DFT results

the reaction O2* → 2 O* on Ru(0001) precovered with 2.5 acac per nm² (1.59 nm² cell, acac: acetylacetonate) was studied in RPBE//rev-vdW-DF2 (remark: not checked against measurements; an adsorbed state may be short-lived), where its reaction energy (each species adsorbed separately) equals -3.85 eV.